{"compound": "ZnCdGeSe4", "space_group": "I-4", "method": "r2SCAN meta-GGA", "shear modulus [GPa]": 17, "Young's modulus [GPa]": 45}
{"compound": "NiFeSi4", "space_group": "I4_1/amd", "method": "r2SCAN meta-GGA", "shear modulus [GPa]": 73, "Young's modulus [GPa]": 194}
{"compound": "CuNdO3", "space_group": "R-3c", "method": "r2SCAN+U", "shear modulus [GPa]": 89, "Young's modulus [GPa]": 229}
{"compound": "TiNi7CuLi2O11", "space_group": "P1", "method": "r2SCAN meta-GGA", "shear modulus [GPa]": 74, "Young's modulus [GPa]": 195}
{"compound": "monoclinic zinc tungstate", "method": "r2SCAN meta-GGA", "shear modulus [GPa]": 55, "Young's modulus [GPa]": 149}
{"compound": "Zr5Mg2YCN7", "space_group": "I4mm", "method": "r2SCAN meta-GGA", "shear modulus [GPa]": 168, "Young's modulus [GPa]": 403}
{"compound": "SnPtS4", "space_group": "P2/c", "method": "r2SCAN+rVV10", "shear modulus [GPa]": 21, "Young's modulus [GPa]": 54}
{"compound": "B2 IrAl", "space_group": "Pm-3m", "method": "r2SCAN meta-GGA", "shear modulus [GPa]": 131, "Young's modulus [GPa]": 334}
{"compound": "SrGa2P2", "space_group": "P63/mmc", "method": "r2SCAN meta-GGA", "shear modulus [GPa]": 50, "Young's modulus [GPa]": 121}
{"compound": "TbTe", "space_group": "Fm-3m", "method": "r2SCAN+rVV10", "shear modulus [GPa]": 26, "Young's modulus [GPa]": 71}
{"compound": "LiZr2RhIrCuSn2", "space_group": "P3m1", "method": "r2SCAN+rVV10", "shear modulus [GPa]": 48, "Young's modulus [GPa]": 128}
{"compound": "Cd2SbAs", "space_group": "Pca21", "method": "r2SCAN+rVV10", "shear modulus [GPa]": 24, "Young's modulus [GPa]": 63}
{"compound": "WB", "space_group": "Cmcm", "lab value": "WB (β, orthorhombic Bf CrB-type, Cmcm): Young's modulus = 608 GPa", "method": "DFT (PBEsol)", "shear modulus [GPa]": 166, "Young's modulus [GPa]": 431}
{"compound": "Suzuki-type MgNa6Cl8", "method": "r2SCAN meta-GGA", "shear modulus [GPa]": 15, "Young's modulus [GPa]": 37}
{"compound": "scandium oxyiodide (ScOI)", "space_group": "Pmmn", "method": "r2SCAN+rVV10", "shear modulus [GPa]": 25, "Young's modulus [GPa]": 61}
{"compound": "Co2La2O5", "space_group": "Pnma", "method": "r2SCAN+U", "shear modulus [GPa]": 38, "Young's modulus [GPa]": 104}